compound; space group; system; method; elastic constant C44 [GPa]
GaY₂N₃; I4/mmm; in the Y₂InN₃ lattice; PET-OMat-S (machine-learned potential); 94.20